Simulation summary

free-standing (1̄11) slab of monoclinic (P21/c) Hf₀.₅Zr₀.₅O₂ with 6 cation layers, Hf and Zr in alternate planes, with 2 H2O taken up on each face, doped with 1 Ge for Hf per 44 Å² cell, dopants in the outermost cation layer at the face with the higher vacuum level before doping by LDA on r2SCAN+rVV10 geometries (remark: the same calculation in r2SCAN+rVV10 missed its lab check; includes a lasting rearrangement of the host) => E(Ge at site) − E(Ge at mid-film), negative if favorable -0.645 eV per Ge